First-principles data

Compound & Space group & Method & Magnetic moment per atom [Bohr magnetons per atom] \\
\hline
β-As2Co2O7 & No. 12 & TM & 0.5 \\
Na2CrOCl5 & Cm & r2SCAN & 0.1 \\